formula; space group; case; method; remark; result
ordered Sc₂Zr₀.₅Ti₀.₅In₃; I4/mmm, no. 139; -; DFT (r2SCAN); without LO-TO splitting; highest-frequency Γ mode without LO–TO splitting 247 cm^-1
IrCd2; Fm-3m; -; DFT (PBEsol); -; "DOS within ~0.2 eV of E_F 0.424 states/eV per atom; average Fermi velocity 6.082 10⁵ m/s; G_Hill 24.64 GPa; Hill Young's modulus E_H 68.70 GPa; elastic stiffness c11 141.1 GPa; elastic stiffness c12 91.80 GPa"
ordered Mg₀.₅Cd₀.₅S₀.₅Te₀.₅; R3m, no. 160; -; DFT (r2SCAN); -; "unit-cell edge length a 4.314 angstrom; cell parameter along the c axis 21.42 angstrom; ρ_calc 4.276 g cm⁻³; average distance from each atom to its closest neighbor 2.607 angstrom"
Ga₂AlTe₃; C2/m, no. 12; -; PET-OMat-S+D3(BJ) (machine-learned potential); -; frequency of the lowest Γ-point optical mode (negative values denote imaginary frequencies) 37.93 cm^-1
HfZr₂Pd; P4/mmm, no. 123; -; hybrid DFT (HSE06); -; E_f -0.38 eV atom⁻¹
TaNbPt2Zn8; C2/m; -; hybrid DFT (HSE06); -; average volume per atom 15.1 Å³/atom
RbLiMg₃O₄; Cm, no. 8; -; DFT (r2SCAN); -; average volume per atom 12.7 Å³/atom
CaIn₂Se₄; I422, no. 97; -; DFT (PBEsol); -; "frequency of the lowest Γ-point optical mode (negative values denote imaginary frequencies) 33.97 cm^-1; average high-frequency dielectric constant 8.183; long-wavelength index of refraction (isotropic average) 2.861; Δn (n_e − n_o) 0.473"
Zr2Zn2AlIn3; Fmmm; -; hybrid DFT (HSE06); -; E_f -0.37 eV atom⁻¹
HfZr2; P6/mmm; -1.5% biaxial strain in the (0001) plane, other dimensions held; hybrid DFT (HSE06); without LO-TO splitting; highest-frequency Γ mode without LO–TO splitting 162 cm^-1
Mg2Ge3O8; C2/m; -; DFT (PBEsol); -; "hole effective mass (harmonic mean over directions) 2.641 mₑ; G_Hill 55.91 GPa; Hill Young's modulus E_H 149.1 GPa; Poisson's ratio (Hill) 0.333; speed of sound (longitudinal, polycrystalline) 6.798 km s⁻¹; aggregate shear-wave velocity V_S 3.401 km s⁻¹"
CsGaGeSeS₃; P1, no. 1; -; DFT (PBEsol); -; average volume per atom 29.0 Å³/atom
CuAg₂C₃N₃S₃; Cm, no. 8; -; DFT (PBEsol); -; E_f 0.22 eV atom⁻¹
ordered AgIn₀.₅Ga₀.₅Br₂I₂; P1, no. 1; -; DFT (LDA); -; electron effective mass 0.41 mₑ
Sc2Si; P63/mmc; -; DFT (LDA); -; average volume per atom 17.9 Å³/atom
Ga₄Al₂BP₇; R3m, no. 160; -; DFT (PBEsol); doubtful; lattice thermal conductivity in the c direction at 300 K 14.65 W/m·K